DFT results

crystal, space group, functional, plasma energy [eV], rms electron group velocity at EF [×10⁵ m/s], ρ0λ product [×10⁻¹⁶ Ω m²], lowest free-carrier plasma energy [eV], maximum Drude plasma frequency [eV], resistivity–mean free path product along the best axis [×10⁻¹⁶ Ω m²]
CoGaGe, #62, r²SCAN, 3.41, 3.21, 14.8, 2.93, 3.70, 11.9